Simulation summary

A Ga atom (bonded to 5 O; 3.15 Å from the defect) at interstitial H (charge +1; as a hydroxyl; nearest metals Ga at 2.3 Å, Ga at 2.4 Å, Ga at 2.6 Å, Zn at 2.6 Å and Ga at 3.1 Å) in amorphous Ga-Zn oxide (Ga:Zn = 5:1) was studied in LAK on r²SCAN geometries (remark: such values missed their lab check; a learned potential made the glass), where its ⁷¹Ga quadrupole coupling constant (C_Q) equals -11.9 MHz.